Compound & Symmetry & Functional & Remark & Result & lab value \\
\hline
NaFe$_2$Cl$_8$ & C2/m, #12 & hybrid DFT (HSE06) & - & calculated direct band gap 1.68 eV & - \\
SmErNCl$_3$ & C2/m, #12 & hybrid DFT (HSE06) & 4f levels left out & calculated direct band gap 3.92 eV & - \\
cubic Fr2IrCl6 (francium iridium chloride) & Fm-3m & hybrid DFT (HSE06) & - & calculated direct band gap 1.26 eV & - \\
Li$_2$MgMnBr$_6$ & R3, #146 & r2SCAN+U & - & calculated direct band gap 4.33 eV & - \\
Ba$_3$LaRu$_2$O$_9$ & P6$_3$/mmc, #194 & hybrid DFT (HSE06) & - & calculated direct band gap 1.66 eV & - \\
ErMgInS$_4$ & Imma, #74 & hybrid DFT (HSE06) & 4f levels left out & calculated direct band gap 1.71 eV & - \\
CaBi$_7$Ti$_6$O$_{24}$ & P1, #1 & hybrid DFT (HSE06) & - & calculated direct band gap 1.47 eV; calculated band gap including spin-orbit coupling 0.85 eV & - \\
GaSe2 & Pm & hybrid DFT (HSE06) & - & calculated direct band gap 0.88 eV; calculated band gap including spin-orbit coupling 0.81 eV & - \\
Ba$_2$SrGa$_2$As$_4$ & C2/m, #12 & hybrid DFT (HSE06) & - & calculated direct band gap 0.48 eV; calculated band gap including spin-orbit coupling 0.43 eV; calculated minimum direct band gap with spin-orbit coupling 0.47 eV & - \\
NiSb(PO$_4$)$_2$ & P2$_1$/m, #11 & hybrid DFT (HSE06) & - & calculated direct band gap 1.10 eV & - \\
RbBi$_3$O$_4$Cl$_2$ & Amm2, #38 & hybrid DFT (HSE06) & - & calculated direct band gap 3.69 eV; calculated band gap including spin-orbit coupling 3.18 eV; calculated minimum direct band gap with spin-orbit coupling 3.39 eV & - \\
maricite-type AgMgVO$_4$ & - & hybrid DFT (HSE06) & - & calculated direct band gap 3.92 eV; calculated band gap including spin-orbit coupling 3.77 eV & - \\
K$_2$PrErSe$_4$ & P2/m, #10 & hybrid DFT (HSE06) & 4f levels left out & calculated direct band gap 2.62 eV & - \\
Fr2Pb3O6 & C2/m & hybrid DFT (HSE06) & - & calculated direct band gap 2.12 eV; calculated band gap including spin-orbit coupling 1.83 eV; calculated minimum direct band gap with spin-orbit coupling 2.11 eV & - \\
CsNiPS4 & I4/mcm & r2SCAN+rVV10 & - & calculated direct band gap 1.30 eV & - \\
CeGaTe2 & P21/m & hybrid DFT (HSE06) & - & calculated direct band gap 1.58 eV & - \\
RbBeI3 & C2/m & hybrid DFT (HSE06) & - & calculated direct band gap 4.98 eV; calculated band gap including spin-orbit coupling 4.72 eV; calculated minimum direct band gap with spin-orbit coupling 4.72 eV & - \\
KAgHfSe2S & P21/m & hybrid DFT (HSE06) & - & calculated direct band gap 1.78 eV; calculated band gap including spin-orbit coupling 1.63 eV; calculated minimum direct band gap with spin-orbit coupling 1.72 eV & - \\
Na2PuSe3 & C2/m & hybrid DFT (HSE06) & - & calculated direct band gap 1.45 eV & - \\
NbCl5 & P21/c & hybrid DFT (HSE06) & - & calculated direct band gap 3.46 eV; calculated band gap including spin-orbit coupling 3.43 eV & NbCl5 (C2/m): band gap 2.7 eV \\
K$_3$Cd$_2$SbO$_6$ & C2/m, #12 & hybrid DFT (HSE06) & - & calculated direct band gap 3.50 eV; calculated band gap including spin-orbit coupling 3.33 eV; calculated minimum direct band gap with spin-orbit coupling 3.50 eV & - \\
Tl$_2$FePd$_3$S$_6$ & P$\bar{3}$m1, #164 & DFT (r2SCAN) & - & calculated direct band gap 0.71 eV; calculated band gap including spin-orbit coupling 0.62 eV & - \\
Nd$_3$Cu$_3$Sb$_4$ & I$\bar{4}$3d, #220 & hybrid DFT (HSE06) & 4f levels left out & calculated direct band gap 0.55 eV; calculated band gap including spin-orbit coupling 0.37 eV; calculated minimum direct band gap with spin-orbit coupling 0.48 eV & - \\
K$_2$MnSe$_2$S & P$\bar{1}$, #2 & hybrid DFT (HSE06) & - & calculated direct band gap 0.97 eV & - \\
Ba$_2$LaCu$_3$O$_6$ & P4/mmm, #123 & hybrid DFT (HSE06) & - & calculated direct band gap 2.71 eV & - \\
SrY$_2$TiN$_4$ & Cmcm, #63 & hybrid DFT (HSE06) & - & calculated direct band gap 2.72 eV; calculated band gap including spin-orbit coupling 2.31 eV & - \\
Rb$_3$AcU$_2$O$_9$ & P$\bar{3}$m1, #164 & hybrid DFT (HSE06) & - & calculated direct band gap 3.72 eV; calculated band gap including spin-orbit coupling 2.99 eV; calculated minimum direct band gap with spin-orbit coupling 3.00 eV & - \\
ordered Rb$_{0.25}$K$_{0.75}$H & I4/mmm, #139 & hybrid DFT (HSE06) & - & calculated direct band gap 4.14 eV; calculated band gap including spin-orbit coupling 4.14 eV & - \\
Ba$_2$BiAlO$_6$ & Fm$\bar{3}$m, #225 & hybrid DFT (HSE06) & - & calculated direct band gap 1.19 eV; calculated band gap including spin-orbit coupling 1.23 eV; calculated minimum direct band gap with spin-orbit coupling 1.23 eV & - \\
CsTlPb$_2$Br$_6$ & R3, #146 & hybrid DFT (HSE06) & - & calculated direct band gap 2.96 eV; calculated band gap including spin-orbit coupling 1.76 eV; calculated minimum direct band gap with spin-orbit coupling 1.77 eV & - \\
Fr$_3$CrH$_6$ & Fm$\bar{3}$m, #225 & hybrid DFT (HSE06) & - & calculated direct band gap 4.11 eV; calculated band gap including spin-orbit coupling 4.11 eV & - \\
CaCeAs$_2$ & R$\bar{3}$m, #166 & r2SCAN+rVV10 & - & calculated direct band gap 0.76 eV & - \\